{"compound": "Fm-3m LiBr(110) on C2/c BiO2(100)", "method": "r2SCAN+rVV10", "separation work [J m-2]": 0.196, "shortest interatomic distance across the interface [angstrom]": 3.26, "dipole-induced potential shift at the interface [eV]": -0.0275}
{"compound": "P63/mmc Mg(10-11) on Pm-3m YAg(110), fit 3", "method": "r2SCAN+rVV10", "separation work [J m-2]": 1.88, "shortest interatomic distance across the interface [angstrom]": 2.74, "work function difference (Mg minus YAg) [eV]": 0.447}
{"compound": "CaF2(111) on top of BeO2H2(001)", "method": "r2SCAN+rVV10", "separation work [J m-2]": 0.515, "shortest interatomic distance across the interface [angstrom]": 1.59, "dipole-induced potential shift at the interface [eV]": -0.964}
{"compound": "BaTe(100) on top of Si2CN4(100)", "method": "r2SCAN+rVV10", "separation work [J m-2]": 0.533, "shortest interatomic distance across the interface [angstrom]": 2.63, "dipole-induced potential shift at the interface [eV]": -1.04}